First-principles data

PdBa<sub>2</sub>(010) surface (Pnma) by DFT-r2SCAN => workfunction 2.29 eV
WCs<sub>2</sub>F<sub>7</sub> (C2/c) by r2SCAN+U => density 5.17 g cm⁻³, energy above the convex hull of competing phases -13 meV/atom
NdLaSe<sub>3</sub> (Pnma) by DFT-HSE06 (remark: without spin-orbit coupling) => valence band complexity factor N<sub>v</sub>*K* from HSE06 4.6, m<sub>h</sub>* in the lightest direction (HSE06) 0.54 m_0, largest principal hole effective mass (HSE06) 0.93 m_0, min[E<sub>VB1</sub>(k) − E<sub>VB2</sub>(k)] for the top two valence bands near the VBM (HSE06) 0.00 eV, assured hole complexity factor calculated with the HSE06 hybrid functional 2.1, assured hole density-of-states effective mass (HSE06) 0.94 m_0
Mn<sub>3</sub>Sc<sub>2</sub>Si (P6<sub>3</sub>/mmc) by DFT-r2SCAN => shear modulus of elasticity 71 GPa, Young modulus 164 GPa